Relaxed structures from a DFT study of the gas-phase ligand exchange In(CH3)3 + BBr3 → In(CH3)2Br + BBr2CH3

They can include metastable forms and fragments. Learned potentials proposed many of the starting structures.

A free molecule (1 Br, 2 C, 6 H and 1 In atoms, singlet), relaxed in ωB97X-D3(BJ):
10
pbc="F F F"
In 0.129 0.386 0.102
Br 0.896 2.678 0.708
C 1.785 -0.929 -0.105
H 2.497 -0.497 -0.824
H 1.49 -1.933 -0.444
H 2.297 -1.013 0.866
C -1.989 0.319 -0.06
H -2.316 1.081 -0.783
H -2.429 0.574 0.917
H -2.36 -0.666 -0.376

The products' complex (1 B, 3 Br, 3 C, 9 H and 1 In atoms, singlet), relaxed in ωB97X-D3(BJ):
17
pbc="F F F"
In -0.298 -0.295 -1.246
C 1.361 -1.581 -0.94
H 1.585 -2.172 -1.84
H 2.245 -0.981 -0.679
H 1.142 -2.265 -0.108
C 0.921 0.306 2.483
H 1.67 1.045 2.809
H 0.572 -0.235 3.376
H 1.418 -0.415 1.817
C -1.745 0.319 -2.664
H -1.263 0.765 -3.546
H -2.357 -0.535 -2.993
H -2.398 1.068 -2.195
Br 0.379 1.988 0.015
B -0.288 1.036 1.786
Br -1.668 -0.404 1.072
Br -1.277 2.355 2.851
